Zr4CuO2 (space group Cmcm) | GGA-PBEsol | density 7.39 g/cm3 | energy relative to competing phases 27 meV per atom | density of states at the Fermi level 0.48 per eV per atom
SrIn₃ (space group P6₃/mmc, No. 194) | r²SCAN | density 6.20 g/cm3 | energy relative to competing phases 57 meV per atom | crystal binding energy relative to isolated atoms 2.68 eV/atom | density of states at the Fermi level 0.57 per eV per atom
ZrMoN2 (space group P63/mmc), no spin | r²SCAN | density 8.13 g/cm3 | crystal binding energy relative to isolated atoms 6.24 eV/atom | density of states at the Fermi level 0.237 per eV per atom
NaLiTe (space group P4/nmm, No. 129) | r2SCAN+rVV10 | density 3.55 g/cm3 | energy relative to competing phases -21 meV per atom | crystal binding energy relative to isolated atoms 2.91 eV/atom
SnF4 (space group I4/mmm) | r2SCAN+rVV10 | density 5.11 g/cm3 | crystal binding energy relative to isolated atoms 4.08 eV/atom [experiment: density = 4.78 g/cm³ (tetragonal, 298 K), cohesive energy = 3.69 eV per atom (heats of formation)]
wurtzite zinc oxide (space group P6₃mc, No. 186) | r²SCAN | density 5.72 g/cm3 | energy relative to competing phases -971 meV per atom | crystal binding energy relative to isolated atoms 3.79 eV/atom [experiment: density = 5.68 g/cm³ (zincite, from specific gravity), cohesive energy = 174 kcal/mol (four-coordinate structure)]
InGeTe₃ (space group P3̄1m, No. 162) | r²SCAN | density 5.64 g/cm3 | energy relative to competing phases -22 meV per atom | crystal binding energy relative to isolated atoms 2.89 eV/atom
TmPd₅Si (space group P4/mmm, No. 123) | r²SCAN | density 10.82 g/cm3 | energy relative to competing phases -23 meV per atom | density of states at the Fermi level 0.14 per eV per atom
CuHgInTe₃ (space group Cm, No. 8) | r2SCAN+rVV10 | density 6.72 g/cm3 | energy relative to competing phases 4 meV per atom | crystal binding energy relative to isolated atoms 2.78 eV/atom
SmHO (space group F-43m) | r²SCAN | density 6.92 g/cm3 | energy relative to competing phases -41 meV per atom
niobium monoboride (space group Fm3̄m, No. 225) | r²SCAN | density 7.03 g/cm3 | crystal binding energy relative to isolated atoms 6.97 eV/atom | density of states at the Fermi level 0.195 per eV per atom [experiment: NbB (δ, CrB type, Cmcm): density = 7570 kg/m³]
GaTaF₆ (space group C2/c, No. 15), ISPIN = 1 | r²SCAN | density 4.37 g/cm3 | crystal binding energy relative to isolated atoms 5.07 eV/atom
Co₂TiSi (space group Fm3̄m, No. 225) | r²SCAN | density 6.91 g/cm3 | energy relative to competing phases -99 meV per atom | crystal binding energy relative to isolated atoms 5.37 eV/atom | density of states at the Fermi level 0.20 per eV per atom
Cu₈MnSn₃Se₄S₈ (space group Cm, No. 8) | r²SCAN | density 5.02 g/cm3 | energy relative to competing phases 29 meV per atom | crystal binding energy relative to isolated atoms 3.67 eV/atom | density of states at the Fermi level 0.29 per eV per atom
K3TlPr4Te8 (space group R-3m) | r2SCAN+rVV10 | density 5.30 g/cm3 | energy relative to competing phases 0 meV per atom
Ru₂Rh (space group Cmcm, No. 63) | r²SCAN | density 12.45 g/cm3 | energy relative to competing phases -3 meV per atom | crystal binding energy relative to isolated atoms 6.02 eV/atom | density of states at the Fermi level 0.78 per eV per atom